DFT results

Compound	Space group	Theory	Remark	Excess enthalpy over a mechanical mixture of I4/m V₅Se₄ and I4/m V₅S₄ [meV per atom]
V₅SeS₃	Cm	HSE06 hybrid DFT	doubtful: it includes the strain energy of another functional's geometry	3.932
V₅Se₂S₂	C2/m	RPA@r²SCAN	-	-1.316